Computed values

formula  symmetry  case  method  remark  result
In-Ga-Zn oxide (amorphous, 3:1:1 metal atomic ratio)  -  Zn atom (bonded to 4 O; 2.54 Å from the defect) at interstitial H (charge +1; as a hydroxyl; nearest metals In at 2.4 Å, Zn at 2.5 Å, Zn at 2.6 Å, In at 2.6 Å and In at 2.6 Å)  LAK on r2SCAN geometries  such values missed their lab check; a learned potential made the glass  quadrupole coupling C_Q of ⁶⁷Zn 25.0 MHz
scission of surface-bound Mo(C6H6)2 into surface-bound Mo(C6H6) and C6H6 on Mo(110) predosed with O to 11.4 atoms/nm²  -  1.75 nm² cell  r2SCAN+rVV10//rev-vdW-DF2  this method puts whole depositions too far uphill; includes a transfer of charge that depends on the cell, and is probably overstated; the layer rearranges into a higher form than its reference, and a lower one may exist; the layer has a lower arrangement that the search missed  reaction energy (each species adsorbed separately) -1.14 eV
In-Ga-Zn oxide (amorphous, 2:3:1 metal atomic ratio)  -  In atom (with a share of the trapped electrons; neighbours O at 2.11, 2.18 and 2.21 Å; nearest metal Ga at 2.63 Å; 3.56 Å from the defect) at interstitial H (charge -1; as a hydroxyl; nearest metals Zn at 2.3 Å, Zn at 2.4 Å, Ga at 2.5 Å, Ga at 2.6 Å and Zn at 2.7 Å)  r2SCAN meta-GGA  a learned potential made the glass; metals trap two of the electrons, and in HSE06 such forms are almost never as stable as charge +1  gain of s electrons in the atom's sphere (relative to the same atom without the defect) 0.21
CH3C(CH)O(ads) on CoSi2(110) with Co/Si termination  -  -  optB88-vdW//rev-vdW-DF2  the same calculation in rev-vdW-DF2 missed its lab check  formation energy (against CH4(g), H2O(g) and H2(g)) 2.00 eV
amorphous In-Ga-Zn oxide (In:Ga:Zn = 1:3:2)  -  Ga atom (bonded to 4 O; 3.33 Å from the defect) at an O vacancy holding one H (charge -1; as H on metal; the missing O was bonded to 2 Ga and 1 Zn; nearest metals Ga at 1.5 Å, Ga at 1.7 Å, Zn at 2.3 Å, Ga at 3.2 Å and Ga at 3.3 Å)  r2SCAN meta-GGA  such values missed their lab check; a learned potential made the glass; metals trap two of the electrons, and in HSE06 such forms are almost never as stable as charge +1  quadrupole coupling C_Q of ⁷¹Ga -7.5 MHz; field-gradient asymmetry η 0.68
T-phase (P4mm) PbZr0.5Ti0.5O3 (001) layer between two grounded Ag (001) contacts  -  16 cation planes thick, ending in (Zr,Ti)O2 below and PbO above, ordered alloy, fcc Ag strained to fit the film, single domain, at the top electrode  LDA on r2SCAN+rVV10 geometries  the same calculation in r2SCAN+rVV10 missed its lab check; sensitive to the k-mesh; an interface reacted; a band edge may be pinned at the Fermi level; includes any change in the interface's bonding  change in the electron barrier on polarization switching (pointing away from the electrode minus toward it) 0.33 eV
clean m-HfO2(-111)  -  reacted Br2 (split into Br (on Hf) and Br (on O)), coverage 0.76 per nm²  r2SCAN on r2SCAN+rVV10 geometries  other products may be lower  shift of the vacuum level by the adsorbate (relative to the adsorbate-free surface) 0.16 eV
isolated Ta_ad on Cu(100) (biaxial tension, ε = 3%)  -  -  transition-state theory on r2SCAN+rVV10  not checked against measurements; the adatom is metastable, as it's lower once it enters or rearranges the surface; functionals disagree on its spin  rate per path of hopping in the easiest direction (25 °C) 2.8 s⁻¹; rate per path of hopping in the easiest direction (100 °C) 690 s⁻¹; rate per path of hopping in the easiest direction (250 °C) 370000 s⁻¹; rate per path of hopping in the easiest direction (400 °C) 1.2e+07 s⁻¹
hydrolysis of the Si-Si bond in Si(SiH3)F2-SiH3 (a cluster model of silicon) in aqueous solution  -  2 further explicit waters, in pure water, associative path  PBE0-D3(BJ)/SMD//B3LYP-D4  this method missed its lab check  Gibbs energy of the reactant complex relative to the separated reactants (25 °C) 23.3 kJ/mol; Gibbs energy of the first transition state relative to the separated reactants (Si-O forms and H transfer, 25 °C) 60.2 kJ/mol; Gibbs energy of the intermediate relative to the separated reactants (adduct, 25 °C) 33.1 kJ/mol; Gibbs energy of the second transition state relative to the separated reactants (Si-Si breaks and 2 H transfers, 25 °C) 92.3 kJ/mol; Gibbs energy of the product complex relative to the separated reactants (25 °C) -87.6 kJ/mol
amorphous In-Ga-O with In:Ga = 1:1  -  In atom (bonded to 6 O; to 5 O without the defect; 2.67 Å from the defect) at two interstitial H from a split H2 (charge 0; as one H on metal and a hydroxyl; the metals nearest to either H are In at 1.8 Å, Ga at 2.3 Å, In at 2.7 Å, In at 2.7 Å and In at 2.8 Å)  LAK on r2SCAN geometries  such values missed their lab check, which had only other elements; a learned potential made the glass  quadrupole coupling C_Q of ¹¹⁵In -275 MHz
Mo3Si  Pm-3n  C trapped at a vacancy of Mo, C next to 1 Si and 5 Mo  r2SCAN meta-GGA  -  shortest C-Si distance 2.01 Å; shortest C-Mo distance 2.20 Å; distance of C from the nearest ideal Mo site (a vacated one) 0.99 Å
amorphous In-Zn oxide (In:Zn = 1:1)  -  In atom (neighbours O at 2.13, 2.19, 2.20, 2.23 and 2.26 Å; H at 1.95 Å; nearest metal Zn at 3.07 Å; 1.95 Å from the defect) at an O vacancy holding one H (charge -1; as H on metal; the missing O was bonded to 3 In; nearest metals In at 2.1 Å, In at 2.2 Å, In at 2.3 Å, Zn at 3.1 Å and Zn at 3.2 Å)  HSE06 on r2SCAN geometries  such values missed their lab check, which had only other elements; a learned potential made the glass; it may ionize in a larger cell; metals trap two of the electrons, and in HSE06 such forms are almost never as stable as charge +1  quadrupole coupling C_Q of ¹¹⁵In -136 MHz; field-gradient asymmetry η 0.64
pristine Ru(10-10)  -  recoil ejection of Ru from the surface, kick 50° from the outward normal at a random open azimuth to the Ru atom, which has 8 Ru-Ru bonds to the surface and is outermost, 0.92 nm² cell at 0 K, one trajectory after a recoil of 17.2 eV  r2SCAN molecular dynamics  -  greatest force pulling the Ru back 3.07 eV/Å; rise of the Ru at the greatest force 2.02 Å; angle of its flight from the normal (as the Ru comes clear) 80 degrees; kinetic energy of its lateral motion (as the Ru comes clear) 8.54 eV; kinetic energy of the slab (as the Ru comes clear) 0.52 eV; largest displacement in the slab (as the Ru comes clear) 0.15 Å
reaction Ir(CH2CHCHCH2)(Cp)* → Ir(CH2CHCHCH2)* + (Cp)* on Ir(111) precovered with 1.9 (Cp) per nm²  -  1.61 nm² cell  rev-vdW-DF2  this method missed its lab check on clean surfaces' barriers; the layer has a lower arrangement that the search missed; DFT didn't follow the whole path  activation barrier from the adsorbed reactant 1.08 eV
amorphous Al2O3 surface at a coverage of 7.2 OH per nm²  -  C atom (in a molecule with no bond to the surface; bonded to 2 C and F; one of 2 alike) of intact adsorbed hexafluorobutadiene, coverage 0.90 per nm²  PBEsol ΔSCF on r2SCAN+rVV10 geometries  not checked against measurements; one small patch, and a learned potential made the glass; the surface is metastable, as it has a lower form  core-level C 1s binding-energy shift (relative to C bonded to 2 C and F in gaseous C4F6) -1.46 eV
RuSi  Pm-3m  in tension along [221], other stresses relaxed  r2SCAN meta-GGA  past the first instability in r2SCAN  strain energy (at 7.5% tensile strain) 45.0 meV/atom; strain energy (at 10% tensile strain) 76.0 meV/atom; strain energy (at 12.5% tensile strain) 111.6 meV/atom; strain energy (at 15% tensile strain) 149.8 meV/atom; strain energy (at 17.5% tensile strain) 189.3 meV/atom; strain energy (at 20% tensile strain) 229.0 meV/atom
Si3Ge in the P-4m2 structure with 2.08% substitution of Si by Pb (7.5×10²⁰ cm⁻³)  -  ordered alloy, periodic array of neutral dopants, site beside 2 Si and 2 Ge, at the undoped r2SCAN lattice, site symmetry mm2, no spin-orbit coupling  TASK on r2SCAN geometries  not checked against measurements; another form is close in energy, and other methods may prefer it  band velocity relative to the undoped band's (corrected for the array's band folding, conduction band, at the level that one electron per dopant would reach) 1; spectral weight kept by the unfolded band (conduction band, at the level that one electron per dopant would reach) 97 %; share of the band on Pb (conduction band, at the level that one electron per dopant would reach) 2.7 %; share of the band on the replaced atom before doping (conduction band, at the level that one electron per dopant would reach) 1.5 %
YAG (Al5Y3O12)  -  Re_Al defect, on the 16a site with 6 O neighbours at a mean 1.92 Å  HSE06 hybrid DFT  spin-orbit coupling matters here, and is left out; less sure for a partly filled d or f shell; a charge may not be stable; the host's gap may be too narrow  transition level above valence band (0/-1) 5.64 eV; transition level below conduction band (0/-1) 0.65 eV; transition level above valence band (-1/-2) 5.69 eV; transition level below conduction band (-1/-2) 0.60 eV
bare tetragonal W2N(001), of the β-Mo2N type  -  ordered monolayer of the phosphonic acid C8H19O3P (R-PO(OH)2 → RPO3H* + ½ H2, R = octyl), 3.64 molecules per nm², 2 per cell  optB88-vdW on rev-vdW-DF2 geometries  not checked against measurements; the uncoated surface has a lower, rebuilt form  reaction energy per molecule (from the uncoated surface and the gas, negative if favourable) -4.39 eV
MoP  P-6m2  Cd_i migration  PBEsol on r2SCAN geometries  not checked against measurements  migration barrier (within the (001) plane) 1.21 eV; migration barrier (in all three dimensions) 2.36 eV; solution energy at the highest saddle (against bulk Cd) 9.07 eV; energy of the true interstitial above the lowest form, where it takes a host atom's site 1.00 eV; migration barrier as a true interstitial, never resting on a host atom's site 1.36 eV
SiF3CH3* → SiF2CH3* + F* on Pt(111)  -  -  optB88-vdW//rev-vdW-DF2  not checked against measurements  reaction energy (each species adsorbed separately) 1.16 eV
H/Si0.5Ge0.5(100)-(2×1) with 1 H on every dimer atom  -  reaction Si-H* + SiCl4 → Si-SiCl3* + HCl (ligand exchange on a hydrogen-ended surface), 1.22 nm² cell  ωB97M-V//r2SCAN+rVV10 with a CCSD(T) cluster correction  not checked against measurements; one random arrangement of the alloy  adsorption energy before reaction (negative if bound) -0.38 eV; reaction energy (from the separated reactants to the separated products) 0.36 eV; reaction energy (from the separated reactants to the adsorbed products, before desorption) 0.18 eV; desorption energy of the gaseous product 0.17 eV
C on Si's site with added H near the interface of SiO2 on 4H-SiC(11-20)  -  0.9 Å into the 4H-SiC from interface 1  r2SCAN meta-GGA  one site in one model; shallow levels aren't counted  stable charge with the Fermi level at the VBM of 4H-SiC 1 e; stable charge with the Fermi level at the CBM of 4H-SiC -1 e
O vacancy close to the interface of a HfO2/SiO2 gate stack on Si0.75Ge0.25(001) biaxially strained to match Si  -  2.6 Å into the amorphous SiO2 from interface 1, the upper (001) face of Si0.75Ge0.25 against SiO2, total charge 0, reaction: among the atoms of Si-Si + H2O, a step that breaks Si-H and O-H and forms Si-H and O-H  RPBE + transition-state theory with a kT/h prefactor  one path at one site in one model; a more direct path may be much lower; not checked against measurements  log10 of the zero-point-corrected forward rate per second (at 125 °C) -24.0; log10 of the zero-point-corrected forward rate per second (at 400 °C) -8.7; log10 of the zero-point-corrected reverse rate per second (at 125 °C) -24.4; log10 of the zero-point-corrected reverse rate per second (at 400 °C) -8.9
zinc-blende GaSb  F-43m  Sr_Ga defect, with the pure elements as reservoirs  rev-vdW-DF2 with HSE06 band edges  an unsure finite-size correction; not converged with the cell's size; not checked against measurements  formation energy with Fermi level in mid gap 0.43 eV; most stable charge with Fermi level in mid gap -1 e
alpha-Ga2O3  R-3c  Cu_Ga defect, neutral, 2 unpaired electrons, 1e20 defects/cm³  r2SCAN + T-matrix and Boltzmann transport  this method missed its lab check; leaves out scattering by the defect's spin or reorientation  lattice thermal conductivity at 300 K (perpendicular to c) 15.8 W/(m K); lattice thermal conductivity at 300 K (along c) 16.7 W/(m K)
In-Ga-Zn oxide (amorphous, 1:3:6 metal atomic ratio)  -  H atom (of a hydroxyl; nearest O at 0.988 and 1.68 Å; its O has Zn at 1.94 Å (which has 5 O), In at 2.19 Å (4 O), Ga at 2.32 Å (5 O)) at interstitial H (charge -1; as a hydroxyl; nearest metals Zn at 2.4 Å, Zn at 2.4 Å, Ga at 2.6 Å, In at 2.7 Å and Ga at 3.0 Å)  LAK on r2SCAN geometries  such values missed their lab check, which had only other elements; a learned potential made the glass; metals trap two of the electrons, and in HSE06 such forms are almost never as stable as charge +1; includes a lasting rearrangement of the glass  quadrupole coupling C_Q of ²H 0.213 MHz; field-gradient asymmetry η 0.05
substrate-free ZrO2 film with a thickness of 6 cation layers, cut parallel to the (001) plane of the polar Pca21 crystal  -  polar axis c, 1×2 cell, with 2 × (OH⁻ added on the positive face and H⁺ added on the negative face), doped with 2 In for Zr and 1 O vacancy per 53 Å² cell, dopants in the outermost cation layer at the polarization's positive face  one-shot HSE06 on r2SCAN+rVV10 orbitals and geometries  the same calculation in r2SCAN+rVV10 missed its lab check; includes a lasting rearrangement of the host; includes a rearrangement of a face with the dopants in the middle  segregation energy from the film's middle (negative if favorable) -0.117 eV per In
densified a-SiO2 with one extra Ni atom  -  charge 0, mean over cells  r2SCAN meta-GGA  the glass is a bond-switching model  Bader charge of Ni (at the start of migration) 0.45 e; net spin moment (at the start of migration) 1 μB; distance from Ni to its nearest atom (at the start of migration) 1.81 Å; strain energy of the glass (at the start of migration) 4.89 eV
diamond (C)  -  Co_C defect, charge -2, spin 3/2, about Td symmetry, nucleus: C with 4 C at 1.54 Å, 3.56 Å from the atom with the most spin, mean of 6 alike  r2SCAN on HSE06 geometries  -  net spin on the atom (in its Voronoi cell) -0.001 electrons
GaP(110) (clean surface)  -  etch step *Ga + *PH2 + HF(g) → *Ga-F + PH3(g) (HF turning PH2 into PH3; once the site has reacted with 2 HF), 1.25 nm² cell  rev-vdW-DF2//r2SCAN+rVV10  not checked against measurements; a better way to the gas may need less; includes a rearrangement after desorption  desorption energy of the gaseous product 0.92 eV
α-cristobalite SiO2(101) with 4.9 single silanols per nm²  -  reaction O-H* + BEt3 → O-BEt2* + C2H6 (first ligand exchange), 1.63 nm² cell  HSE06-D3(BJ)//r2SCAN+rVV10  -  lowest unoccupied level of the slab (after the step, with any gaseous product gone, relative to vacuum) -1.25 eV